## ordered AlSb<sub>0.75</sub>As<sub>0.25</sub> in R-3m
DFT-r2SCAN results
density of states within about 0.2 eV of the Fermi level: 0.400 states/eV per atom

## inverse perovskite Sc<sub>3</sub>InN
r2SCAN+rVV10 results
density of states within about 0.2 eV of the Fermi level: 0.469 states/eV per atom

## Au1 Cu5 In2 in I4/mmm, constrained to the Pd<sub>5</sub>AuIn<sub>2</sub> lattice
optB88-vdW results
density of states within about 0.2 eV of the Fermi level: 0.325 states/eV per atom

## MnIr2 in Cmmm, +3.6% uniaxial strain along [010]
PBEsol+SOC results
density of states within about 0.2 eV of the Fermi level: 0.955 states/eV per atom
largest spin moment on one atom: 2.828 μB
largest orbital moment on one atom, in size: 0.129 μB

## AuAg2Zn in I4/mmm
r2SCAN+rVV10+SOC results
density of states within about 0.2 eV of the Fermi level: 0.263 states/eV per atom
mean Fermi velocity: 13.04 10⁵ m/s

## Co1 Ir1 Si4 Ta2 Zr2 in C222
BLYP results
density of states within about 0.2 eV of the Fermi level: 0.901 states/eV per atom
spin polarisation near the Fermi level: -7.41 %
largest spin moment on one atom: 0.835 μB

## Au1 Ni1 Pd1 Sn2 in P3m1, -0.5% biaxial strain parallel to (10-10)
optB88-vdW results
density of states within about 0.2 eV of the Fermi level: 0.428 states/eV per atom
energy relative to the unstrained cell: 0.286 meV/atom
mean in-plane stress, positive in tension: -0.307 GPa

## FeNi3Al4 in P4/mmm, -1.2% biaxial strain in the (100) plane
DFT (LDA) results
density of states within about 0.2 eV of the Fermi level: 0.611 states/eV per atom

## In1 Mg1 Ru1 in Pmmm
r2SCAN+SOC results
density of states within about 0.2 eV of the Fermi level: 0.654 states/eV per atom

## SrMg6In2 in P4/mmm
DFT-PBEsol results
density of states within about 0.2 eV of the Fermi level: 0.410 states/eV per atom

## Au1 Fe2 Zn1 in P4/mmm
DFT-PBEsol results
density of states within about 0.2 eV of the Fermi level: 0.685 states/eV per atom
mean Fermi velocity: 2.999 10⁵ m/s
spin polarisation near the Fermi level: -68.30 %
shear modulus (Hill average): 68.86 GPa
Young's modulus (Hill average): 182.5 GPa
elastic constant C11: 220.4 GPa

## ordered TaCuSiAs<sub>0.5</sub>P<sub>0.5</sub> in P4mm
DFT-HSE06 results
density of states within about 0.2 eV of the Fermi level: 0.263 states/eV per atom
shear modulus (Hill average): 67.19 GPa
Young's modulus (Hill average): 176.8 GPa
elastic constant C11: 295.6 GPa
elastic constant C12: 132.0 GPa
elastic constant C13: 101.6 GPa